Computed values

tetragonal NaNpW$_{2}$O$_{8}$ (I-4, No. 82) by r2SCAN+U → Np spin moment magnitude (with SOC) 3.36 μB, total spin mag. moment incl. SO coupling 3.87 μB per formula unit
triclinic SrPuO$_{2}$(SeO$_{3}$)$_{2}$ (P-1, No. 2) by r2SCAN → Pu spin moment magnitude (with SOC) 1.52 μB, total spin mag. moment incl. SO coupling 1.87 μB per formula unit
Cl₇Tl₃U (#1) by r2SCAN+U → U spin moment magnitude (with SOC) 1.77 μB, total spin mag. moment incl. SO coupling 1.90 μB per formula unit
leningradite PbCu$_{3}$V$_{2}$O$_{8}$Cl$_{2}$ by r2SCAN+U → Cu spin moment magnitude (with SOC) 0.71 μB
RhPd9Pt2 (P4/mmm) by r2SCAN → Rh spin moment magnitude (with SOC) 1.22 μB, Pt spin moment magnitude (with SOC) 0.26 μB, total spin mag. moment incl. SO coupling 4.57 μB per formula unit
Mg2MnHfO6 (R3) by r2SCAN+U → Mn spin moment magnitude (with SOC) 2.64 μB, total spin mag. moment incl. SO coupling 3.00 μB per formula unit
Tl2InUI6 (R3) by r2SCAN+U → U spin moment magnitude (with SOC) 2.75 μB, total spin mag. moment incl. SO coupling 2.90 μB per formula unit
monoclinic AgMg$_{2}$WO$_{6}$ (P2$_{1}$/c, No. 14) by r2SCAN → Ag spin moment magnitude (with SOC) 0.37 μB